Simulation summary

We ran HSE06 hybrid DFT on a B$_\text{Ga}$-Sc$_\text{Ga}$ pair in wurtzite GaN and found that its transition level above valence band (+1/0) is 0.38 eV and its transition level below conduction band (+1/0) is 2.82 eV. When the (100) facet of AgCrP$_{2}$S$_{6}$ (P2/c, monoclinic) (top layer S, then 2 S) is calculated with r2SCAN+rVV10, the moment within spheres of topmost atoms (Cr) is 2.71 μB. When the (0001) facet of SrC$_{6}$ (P6$_{3}$/mmc, hexagonal) (top layer a half layer of Sr, then 6 C) is calculated with r2SCAN meta-GGA, the work function is 2.93 eV. We ran r2SCAN with HSE06 band edges on the point defect S$_\text{F}$ in ZnRhF$_{5}$ (C2/c, monoclinic) (site 4e at 0 0.12 0.25) and found that its transition level above valence band (+1/0) is 1.08 eV, its transition level below conduction band (+1/0) is 2.15 eV, its transition level above valence band (0/-1) is 2.15 eV and its transition level below conduction band (0/-1) is 1.08 eV.